RhSbS (P2$_1$3) | r²SCAN | formation energy -0.7 eV/atom
HfZr6In (P-6m2) | N12-SX | electronic DOS in a window of about ±0.4 eV centered on the Fermi energy 0.602 states/eV per atom
ordered Hf$_{0.5}$Ti$_{0.5}$Ge$_2$ (Amm2) | PET-MAD-S 1.6 (machine-learned potential) | volume per atom 17 Å³/atom
Ca$_2$Ni$_3$CuGe$_2$ (P3m1) | HSE | volume per atom 18 Å³/atom
C15 NbCo$_2$ | SCAN | theoretical electronic band gap 0.0 eV [experiment: band gap 0 eV (MgCu2 type, a metal, no gap)]
laitakarite (Bi$_4$Se$_2$S) | mTASK | electronic DOS in a window of about ±0.4 eV centered on the Fermi energy 0.104 states/eV per atom
La2Y2GePTe2 (Cmmm), 1 + 1 superlattice | LDA | electronic DOS in a window of about ±0.4 eV centered on the Fermi energy 0.342 states/eV per atom
ZnPd$_3$Cu$_2$ (P$\bar{3}$m1) | r²SCAN | formation energy -0.3 eV/atom
AuIn$_2$Sn$_2$Sb (P2/m), 1/1 SL | rev-vdW-DF2 | electronic DOS in a window of about ±0.4 eV centered on the Fermi energy 0.412 states/eV per atom
FeNi$_5$ (Cmmm) | PET-OMat-S (machine-learned potential) | formation energy -0.1 eV/atom
MoWB (P4/mbm), 1/1 SL | GGA-PBEsol | electronic DOS in a window of about ±0.4 eV centered on the Fermi energy 0.584 states/eV per atom | Voigt–Reuss–Hill shear modulus 162.1 GPa | VRH Young's modulus 417.6 GPa | polycrystalline Poisson's ratio ν (Hill average) 0.289 | isotropic aggregate V$_P$ 6.388 km s⁻¹ | shear sound speed (polycrystalline) 3.482 km s⁻¹
Sc$_2$AgCu (Cmcm) | LDA (remark: doubtful: it includes the strain energy of another functional's geometry) | formation energy -0.2 eV/atom